Simulation summary

Task: estimate the PBE0-D3(BJ) result for the gas-phase reaction ReBr5 → ReBr4 + Br.
Answer: initial-state Re-Br bond length for the ligand that is lost 2.449 Å, total WMBO to the leaving ligand 0.81, relaxed stretching force constant of the bond being broken 176 N/m, sum of Bader atomic charges over the leaving ligand in the reactant -0.40 e and non-ZPE-corrected dissociation energy to fragments in their unrelaxed geometries 306 kJ/mol

Q: What does HSE06 ΔSCF on r2SCAN+rVV10 geometries give for a surface F atom (bonded to Hf; 0.5 Å below the adsorbate-free surface's top heavy atom) beside intact adsorbed EtOH on monoclinic HfO$_{2}$($\bar{1}$11) fluorinated to 18.3 F atoms/nm² (surface coverage 0.76 nm⁻²) (remark: its lab check passed, but had no case like this; the surface is metastable, as it has a lower form; a bond of the surface opens)?
A: The F 1s BE (vs. E$_{vac}$ of the adsorbate-free surface, one-point calibration to experiment) is 691.14 eV.

Q: What does r2SCAN+rVV10 give for the etch step *IrBr2 + *Br → IrBr3(g) (the Ir is an adatom, and takes Br from the terrace) on Ir(111) with 1.0 Br/nm² on the terrace (cell area 1.02 nm²) (remark: the open-shell product is less sure)?
A: The ZPE correction to ΔE$_{r}$ to the separated products is -0.03 eV.

Task: estimate the HSE06 ΔSCF on r2SCAN+rVV10 geometries result for a surface In atom (bonded to 6 O; 1.2 Å below the surface's top heavy atom; one of 10 alike) of hydroxylated (111) surface of bixbyite-type In$_{2}$O$_{3}$ with a bridging OH coverage of 3.4 nm⁻².
Answer: In 3d5/2 binding energy shift relative to the substrate peak 0.44 eV

Task: estimate the r2SCAN-D4//ωB97X-D3(BJ) result for the gas-phase oxygen transfer Ir(acac)(CO)2 + N2O → IrO(acac)(CO)2 + N2 (acac: acetylacetonate) (remark: the same calculation in ωB97M-V missed its lab check on activation energies).
Answer: TS enthalpy at 298 K relative to separated reactants (singlet pathway, step 1 of 2) 157.1 kJ/mol

Q: What does PBE0-D3(BJ)//ωB97X-D3(BJ) give for the gas-phase dissociative electron attachment e⁻ + Pd(hfac)2 → Pd(hfac) + hfac⁻ (hfac: hexafluoroacetylacetonato) (remark: not checked against measurements)?
A: The thermodynamic threshold (T = 0 K) is -0.49 eV.

Task: estimate the r²SCAN result for an In atom (neighbours O at 2.03, 2.16, 2.16, 2.16 and 2.20 Å; nearest metal In at 2.98 Å; 2.66 Å from the defect) at an O vacancy (charge +1; the missing O was bonded to 3 In; nearest metals In at 1.9 Å, In at 2.1 Å, In at 2.7 Å, Zn at 3.2 Å and In at 3.6 Å) in amorphous phase of In-Ga-Zn-O with 3:1:1 cation stoichiometry (remark: a learned potential made the glass; this form is never the stable one in HSE06).
Answer: s-projected atomic spin population (PAW sphere) -0.001 electrons, on-site p spin magnetisation within the PAW radius -0.001 electrons and d-orbital spin population in the atom's PAW sphere 0.000 electrons

Task: estimate the r2SCAN with half a core hole result for an O atom (of a hydroxyl; neighbours Ga at 2.05 Å (which has 5 O), Zn at 2.12 Å (5 O), In at 2.22 Å (5 O); H at 0.984 Å; 0.98 Å from the defect) at interstitial H (charge +1; as a hydroxyl; nearest metals Zn at 2.6 Å, Ga at 2.7 Å, Zn at 2.8 Å, Zn at 2.8 Å and In at 2.9 Å) in amorphous phase of In-Ga-Zn-O with 5:1:6 cation stoichiometry (remark: such values missed their lab check; a learned potential made the glass).
Answer: defect-induced shift of the same atom's O K-edge onset 2.72 eV and O K-edge XAS centroid shift vs. the same atom in the defect-free structure 1.39 eV

Task: estimate the r²SCAN result for the F-43m GaAs host with sulfur incorporated at 3.7% of the arsenic lattice positions (8.1×10²⁰ cm⁻³) (periodically repeated neutral dopants, lattice constants fixed at the undoped r2SCAN values, no SOC) (remark: not checked against measurements; the Fermi level is uncertain; the sampled k-points may miss some valleys).
Answer: Fermi energy measured from the bottom of the conduction band 0.911 eV

Task: estimate the TASK on r2SCAN geometries result for Zr-doped β-Ga$_{2}$O$_{3}$ (C2/m, 8.33% of Ga sites substituted, 3.2×10²¹ cm⁻³) (neutral dopants periodically arranged on sites with 6-fold oxygen coordination, undoped lattice constants from r2SCAN, SOC omitted) (remark: the same calculation in HSE06 missed its lab check; dopant states pin the Fermi level, so the carrier count is an estimate).
Answer: theoretical doping-induced band gap change between the host-like band edges 0.206 eV

Task: estimate the rev-vdW-DF2 result for the band of the bend of SiH bonded to three Si (2 modes per cell) at the reacting site after the step Si-H* + HfBr4 → Si-HfBr3* + HBr on H-passivated Si(100)-2×1 surface made up of H–Si–Si–H dimers (simulation cell of 1.2 nm²) (remark: not checked against measurements; the product may have lower forms).
Answer: surface-normal component of the infrared intensity per cell 0.3 km/mol

Task: estimate the PBEsol ΔSCF on r2SCAN+rVV10 geometries result for a Sn atom (bonded to 4 O, and to O of the surface) of intact adsorbed Sn(OMe)4 on hydroxylated α-Al2O3(0001), with 15.3 bridging OH per nm² (coverage 0.73 per nm²) (remark: not checked against measurements).
Answer: core-level Sn 3d5/2 binding-energy shift (relative to Sn bonded to 4 O in gaseous Sn(OMe)4) -1.46 eV